Simulation summary

| Compound | Symmetry | System | Functional | Remark | Surface formation energy [J m-2] |
|---|---|---|---|---|---|
| Mo8SrO12 | P4/mnc, tetragonal | (310) slab | DFT-r2SCAN | perhaps lowered by a distortion | 1.78 |
| Li3YMn2Zr2N6 | P3m1 | (0001) surface | DFT-r2SCAN | may be polar | 0.76 |
| Heusler SnTiCo2 | - | (110) slab | DFT-PBEsol | - | 1.83 |
| Pd2CoSi | Pnma | (101) surface | DFT-r2SCAN | - | 1.55 |
| WNbAlMgN4 | Pmma, orthorhombic | (100) slab | DFT-r2SCAN | - | 2.85 |
| RhCuS2 | P3m1, trigonal | (11-20) slab | DFT-r2SCAN | perhaps lowered by a distortion | 0.77 |
| brownmillerite Al2Ca2O5 | - | (310) slab | DFT-r2SCAN | may be polar | 1.64 |
| Ba4Be4Si19 | I-43m | (100) surface | DFT-r2SCAN | - | 1.16 |
| AlMgCaNaSi4O12 | C2, monoclinic | (110) slab | DFT-r2SCAN | - | 1.09 |
| SnInLiSe4 | I2_12_12_1, orthorhombic | (011) slab | DFT-r2SCAN | - | 0.37 |
| IrNiSbO6 | P4_2nm, tetragonal | (111) slab | r²SCAN+U | may be polar | 1.52 |
| Ta4Ir5As5 | I-4 | (101) surface | DFT-PBEsol | may be polar | 1.94 |
| Cr2TiZrAs2 | Pmc2_1, orthorhombic | (121) slab | DFT-r2SCAN | - | 1.47 |
| Mn6Ba2Li2P4OSe2 | I4/mmm, tetragonal | (101) slab | DFT-r2SCAN | may be polar | 0.95 |
| Os2Fe2Li2O9 | P-3c1, trigonal | (10-12) slab | DFT-r2SCAN | - | 1.16 |
| AlPO4 | Pnma, orthorhombic | (110) slab | DFT-r2SCAN | - | 0.76 |
| Li14ZnSn | P4/mmm | (001) surface | DFT-r2SCAN | - | 0.45 |
| Fe5Nb2Zr | R3m, rhombohedral | (21-31) slab | DFT-r2SCAN | - | 2.57 |
| MnFe2O4 | R-3 | (10-10) surface | r²SCAN+U | - | 0.93 |
| La8Ir5Cu | I-4 | (211) surface | DFT-r2SCAN | - | 0.92 |
| ScCsO2 | I-42d, tetragonal | (100) slab | r²SCAN+rVV10 | - | 1.11 |
| Co4Mn3Ge | P4/mmm, tetragonal | (112) slab | DFT-r2SCAN | - | 2.25 |
| wurtz-stannite CdAg2GeS4 | - | (010) slab | DFT-r2SCAN | - | 0.21 |
| C7HN | Pnma, orthorhombic | (010) slab | DFT-r2SCAN | - | 0.05 |